crystal & space group & case & theory & DOS within ~0.4 eV of E$_F$ [states/eV per atom] \\
\hline
Mn$_6$Fe$_3$Co$_2$Ni & Cm & +1% biaxial strain in the (001) plane & r2SCAN+rVV10 & 1.288 \\